Simulation summary

When the (100) surface of Pb5Se3Te2 in C2/m (6.5 Å film) is calculated with hybrid DFT (HSE06), the VBM depth below vacuum is 4.9 eV.

When the (11-20) surface of MgZnO2 in R-3m (7.5 Å thin film) is calculated with DFT (PBEsol), the VBM depth below vacuum is 4.7 eV.

We ran DFT (PBE) on the (110) surface of SnGe in F-43m (11.0 Å film, hydrogen-capped) and found that its VBM depth below vacuum is 4.5 eV.

When a freestanding sheet of SnGeS2Se2 in C2/m (2L) is calculated with HSE06@PBE, the VBM depth below vacuum is 6.3 eV.

When the (10-10) surface of wurtzite CdO (15.5 Å thin film) is calculated with DFT (r2SCAN), the VBM depth below vacuum is 5.7 eV.

When the (100) surface of Pb2SSe in Pmmn (8.6 Å thin film) is calculated with WC, the VBM depth below vacuum is 4.7 eV.

We ran RPBE on the (100) surface of KMgAs in P4/nmm (9.2 Å film) and found that its VBM depth below vacuum is 3.1 eV.

We ran PBEsol+D3(BJ) on a freestanding sheet of SnSSe in C2/m (thickness 1 layer) and found that its VBM depth below vacuum is 6.1 eV.